{"compound": "the product complex of the gas-phase protolysis Ru(acac)3 + HI → Ru(acac)2I + Hacac", "system": "doublet; Hacac: acetylacetone (enol), acac: acetylacetonate", "method": "ωB97X-D3(BJ)", "Ru–O distance (bond broken in the reaction) [Å]": 2.10, "Mayer bond order for the ruthenium–oxygen bond that undergoes cleavage in the reaction": 0.25, "H–I distance (bond broken in the reaction) [Å]": 4.43, "Mayer bond order for the hydrogen–iodine bond that undergoes cleavage in the reaction": 0.00, "Ru-I internuclear distance for the bond formed in going from reactants to products [Å]": 2.63, "Mayer bond order of the new Ru–I bond made by the reaction": 1.00}
{"compound": "product complex of the gas-phase ligand exchange Ru(acac)3 + BH3 → RuH(acac)2 + BH2OC(CH3)(CHC(CH3)(O))", "system": "doublet; acac: acetylacetonate", "method": "ωB97X-D3(BJ)", "Ru–O distance (bond broken in the reaction) [Å]": 4.40, "Mayer bond order for the ruthenium–oxygen bond that undergoes cleavage in the reaction": 0.00, "B–H distance (bond broken in the reaction) [Å]": 4.47, "Mayer bond order for the boron–hydrogen bond that undergoes cleavage in the reaction": 0.00, "Ru-H internuclear distance for the bond formed in going from reactants to products [Å]": 1.52, "Mayer bond order of the new Ru–H bond made by the reaction": 0.99}
{"compound": "transition state of the gas-phase ligand exchange Ru(acac)2(CO)2 + Al(CH3)3 → Ru(acac)(CH3)(CO)2 + Al(acac)(CH3)2", "system": "singlet path; acac: acetylacetonate", "method": "ωB97X-V", "breaking Ru–O bond length [Å]": 2.12, "Mayer bond order of the breaking Ru–O bond": 0.40, "breaking Al–C bond length [Å]": 2.05, "Mayer bond order of the breaking Al–C bond": 0.82, "forming Ru–C bond length [Å]": 2.89, "Ru–C Mayer bond order (forming bond)": 0.22}
{"compound": "transition state of the gas-phase ligand exchange Ru(acac)2(CO)2 + Al(CH3)2Cl → Ru(acac)Cl(CO)2 + Al(acac)(CH3)2", "system": "singlet path, step 1 of 2; acac: acetylacetonate", "method": "ωB97X-V", "Ru–O distance (bond broken in the reaction) [Å]": 2.09, "Mayer bond order for the ruthenium–oxygen bond that undergoes cleavage in the reaction": 0.48, "Al–Cl distance (bond broken in the reaction) [Å]": 2.21, "Mayer bond order for the aluminum–chlorine bond that undergoes cleavage in the reaction": 0.83, "Ru-Cl internuclear distance for the bond formed in going from reactants to products [Å]": 3.06, "Mayer bond order of the new Ru–Cl bond made by the reaction": 0.20}